Computed values

formula, space group, case, theory, remark, result
ScLaZnIn, No. 216, -, MS-PBEl, -, average DOS within approximately ±0.2 eV of the Fermi level 0.845 states/eV per atom; Fermi-surface average of v_F 3.073 10⁵ m/s
D022 TaAl3, -, +0.75% shear strain between [100] and [001], OFR2, -, average DOS within approximately ±0.2 eV of the Fermi level 0.160 states/eV per atom; Fermi-surface average of v_F 3.232 10⁵ m/s; strain energy 0.308 meV atom⁻¹; σ_shear 0.846 GPa
YAlB, No. 63, on the lattice of YAlC, DFT (PBEsol), -, average DOS within approximately ±0.2 eV of the Fermi level 0.573 states/eV per atom; intraband plasma frequency ω_p (isotropic average) 4.833 eV; orientation-averaged ρλ product 11.47 10⁻¹⁶ Ω m²
MoRuNiAl, No. 216, on the lattice of TiRuNiAl, DFT (PBEsol), -, average DOS within approximately ±0.2 eV of the Fermi level 1.141 states/eV per atom; Fermi-surface average of v_F 2.148 10⁵ m/s; DOS spin polarization near E_F -32.63 %; maximum atom-resolved spin moment 0.481 μB
MoPt2S6, No. 12, -, PBEsol+SOC, -, average DOS within approximately ±0.2 eV of the Fermi level 0.333 states/eV per atom; maximum atom-resolved spin moment 1.281 μB; maximum magnitude of the site-projected orbital moment 0.066 μB
Ta2WTi2, No. 107, -, optB88-vdW, -, average DOS within approximately ±0.2 eV of the Fermi level 1.763 states/eV per atom
Li3ErBi2, No. 164, -, DFT (PBEsol), -, average DOS within approximately ±0.2 eV of the Fermi level 1.333 states/eV per atom; DOS spin polarization near E_F -86.34 %; maximum atom-resolved spin moment 2.540 μB
Ta2W3Ge, R-3m, -, WC, -, average DOS within approximately ±0.2 eV of the Fermi level 0.294 states/eV per atom
Ru3Cu2Al5, P4/mmm, -, optB88-vdW, -, average DOS within approximately ±0.2 eV of the Fermi level 0.517 states/eV per atom
Zr3In2Ga, No. 123, -, r²SCAN+SOC, -, average DOS within approximately ±0.2 eV of the Fermi level 0.601 states/eV per atom
Hf2VW, No. 225, on the lattice of Nb2VW, DFT (PBEsol), -, average DOS within approximately ±0.2 eV of the Fermi level 1.467 states/eV per atom; Fermi-surface average of v_F 4.142 10⁵ m/s; DOS spin polarization near E_F -11.01 %; maximum atom-resolved spin moment 1.438 μB
WZr3C4, No. 38, -, r2SCAN meta-GGA, -, average DOS within approximately ±0.2 eV of the Fermi level 0.430 states/eV per atom
ScWB2, Amm2, -, r²SCAN+D3(BJ), -, average DOS within approximately ±0.2 eV of the Fermi level 0.316 states/eV per atom; Fermi-surface average of v_F 5.149 10⁵ m/s; intraband plasma frequency ω_p (isotropic average) 4.758 eV; orientation-averaged ρλ product 12.76 10⁻¹⁶ Ω m²
NiCuTe, No. 216, at 10 GPa, LDA+SOC, -, average DOS within approximately ±0.2 eV of the Fermi level 0.466 states/eV per atom; Fermi-surface average of v_F 6.411 10⁵ m/s
HfZrGeP, R3m, -, PBEsol+SOC, -, average DOS within approximately ±0.2 eV of the Fermi level 0.723 states/eV per atom; Fermi-surface average of v_F 2.803 10⁵ m/s
BaMg2Zn, No. 160, -, SCAN, -, average DOS within approximately ±0.2 eV of the Fermi level 0.800 states/eV per atom; Fermi-surface average of v_F 4.011 10⁵ m/s
Ti2TaLi, No. 123, -, OFR2, -, average DOS within approximately ±0.2 eV of the Fermi level 1.204 states/eV per atom; Fermi-surface average of v_F 2.448 10⁵ m/s
AuMgCu2, P4/mmm, on the lattice of AuAgCu2, LAK, -, average DOS within approximately ±0.2 eV of the Fermi level 0.311 states/eV per atom; Fermi-surface average of v_F 10.21 10⁵ m/s
In2BNAs2, Cm, -, r2SCAN meta-GGA, -, average DOS within approximately ±0.2 eV of the Fermi level 0.057 states/eV per atom
TaCu2Al, No. 123, -, AM05, doubtful, average DOS within approximately ±0.2 eV of the Fermi level 0.480 states/eV per atom; Fermi-surface average of v_F 5.974 10⁵ m/s
InGaSbP, P4/nmm, -, BLYP, doubtful, average DOS within approximately ±0.2 eV of the Fermi level 0.360 states/eV per atom
Ti2InN, No. 160, on the lattice of Hf2InN, r2SCAN meta-GGA, -, average DOS within approximately ±0.2 eV of the Fermi level 0.595 states/eV per atom; Fermi-surface average of v_F 2.841 10⁵ m/s
TaNiAl2, P4/mmm, -, DFT (PBEsol), -, average DOS within approximately ±0.2 eV of the Fermi level 0.459 states/eV per atom; Fermi-surface average of v_F 4.173 10⁵ m/s; shear modulus (VRH average) 87.06 GPa; E_Hill 223.2 GPa; elastic stiffness constant C11 301.4 GPa; elastic stiffness constant C12 91.24 GPa
HfCo3B, No. 221, -, MS2, -, average DOS within approximately ±0.2 eV of the Fermi level 0.323 states/eV per atom